Calculated properties

RbV2(PO4)3 in C2, #5 | r²SCAN+U | formation energy -2.52 eV per atom
Ba2Au4SnSb3 in P-4m2, #115 | r²SCAN+rVV10 | formation energy -0.67 eV per atom
Pb2CeF8 in C2/m, #12 | r²SCAN+rVV10 shifted to the HSE06 gap | computed onset above band gap 0.22 eV | onset of direct absorption at 10 per μm 2.94 eV | direct absorption at 589 nm 0.00 per μm | efficiency of an ideal solar cell 0.5 μm thick by direct absorption 6.4 %
Pd8Au2Sn in C2/m | DFT-r2SCAN | bulk modulus 173 GPa
AuInSe2 in P-1, #2 | r²SCAN+rVV10 | electron mass within layers 0.32 m_e | electron density of states mass 0.44 m_e | effective density of conduction states at 300 K 7.3e+18 per cm³ | distance to the next conduction band 0.49 eV | hole mass 0.99 m_e | hole mass within layers 0.81 m_e
Sc7Ni2Te2 in Imm2, #44 | DFT-r2SCAN | formation energy -0.69 eV per atom
YNbIr2Sb2 in Pmn21 | DFT-r2SCAN | gap slope with pressure -2.7 meV/GPa | computed gap slope with log volume 0.38 eV | computed least direct gap slope with log volume 0.35 eV | hydrostatic bulk modulus 142 GPa
Zr2PdPtAl2 in P-6m2, #187 | DFT-r2SCAN | formation energy -0.88 eV per atom